Computed values

When an unsupported 3-cation-layer (101) slab cleaved from ferroelectric o-HfO2 (Pca21) (c as the polar axis, unpassivated, surface polarity assigned as cleaved) is calculated with r2SCAN+rVV10 (remark: not checked against measurements; the film left that phase as it relaxed, and what it became depends on the search), the surface excess stress per side of the slab, parallel to the 5.01 Å cell axis (negative if compressive) is -1.08 N/m, the excess in-plane normal force per unit width per face perpendicular to the 5.01 Å cell edge (positive in tension) is 2.85 N/m and the magnitude of the shear component of the excess stress per face along the 5.01 Å axis is 0.33 N/m.
When gaseous SiMeI3⁺ (doublet, rearranged, cation of: triiodo(methyl)silane) is calculated with ωB97X-D3(BJ), the zero point energy (ZPE) is 1.101 eV, the lowest normal-mode frequency (harmonic) is 67 cm^-1 and the maximum harmonic vibrational wavenumber is 3172 cm^-1.
We ran ωB97M-V//ωB97X-D3(BJ) on the gas-phase dissociative electron attachment e⁻ + PbBr → Pb⁻ + Br (remark: not checked against measurements) and found that its thermochemical threshold Eth(0 K) is 2.34 eV.
We ran r2SCAN+rVV10 on the reaction Si-O + HF → Si-F + H-O of one molecule with one Si-O bond in a-SiOₓ (x = 1.75, Si40O70 model) (product state for one 1.63 Å Si–O bond chosen for a low-energy transition state, attacked Si bonded to 4 O, leaving O bonded to 2 Si with a bond angle of 119°) (remark: the glass is a bond-switching model; the attacked bond doesn't fully break) and found that its partial charge of the attacked silicon from Bader analysis is 3.28 e, its Bader charge on the leaving O atom is -1.53 e, its Bader charge q of the F from the incoming molecule is -0.86 e and its Bader charge of the transferred hydrogen is 0.70 e.
When an O vacancy in a stack of monoclinic ZrO2(010) between TiN(001) electrodes with 5.5 more O per nm² (4.2 Å from the electrode's outer plane at interface 2, in the monoclinic ZrO2, at a site bonded to 3 Zr, 9.2×10¹³ per cm²) is calculated with HSE06 (remark: one site in one model; only its sign was checked against measurements), the Δφbn (positive if EWF rises) is -0.34 eV.
We ran r2SCAN + T-matrix and Boltzmann transport on Co on Si's site in diamond cubic Si in Fd-3m (charge +1, no free-carrier scattering, 1e20 defects/cm³) (remark: this method missed its lab check on dopants that give free carriers) and found that its average inverse phonon lifetime due to defects at 1 THz is 0.12 ns⁻¹, its average inverse phonon lifetime due to defects at 1.5 THz is 0.66 ns⁻¹, its average inverse phonon lifetime due to defects at 2 THz is 2.4 ns⁻¹, its average inverse phonon lifetime due to defects at 3 THz is 72 ns⁻¹, its average inverse phonon lifetime due to defects at 4 THz is 110 ns⁻¹ and its average inverse phonon lifetime due to defects at 6 THz is 99 ns⁻¹.
When zinc-blende boron phosphide is calculated with r2SCAN + Boltzmann transport (3- and 4-phonon scattering) (remark: only informally compared with measurements), the lattice thermal conductivity at 300 K without isotope scattering is 527 W/m-K.
We ran r2SCAN on a Zn atom (bonded to 5 O; 3.12 Å from the defect) at an O vacancy (charge +2; the missing O was bonded to 2 In and 2 Ga; nearest metals In at 2.2 Å, In at 2.5 Å, Ga at 2.5 Å, Ga at 2.6 Å and In at 3.0 Å) in amorphous 2:1:1 indium-gallium-zinc oxide (remark: not checked against measurements; a learned potential made the glass; includes a lasting rearrangement of the glass; without the cell's charged background, about 0.2 eV higher per unit of positive charge; with the core hole its sign may differ) and found that its initial-state ΔBE(Zn 1s) vs. the Zn mean in the defect-free film is 0.03 eV and its ΔEB(Zn 1s, initial state) with respect to the same site in the defect-free cell is 0.00 eV.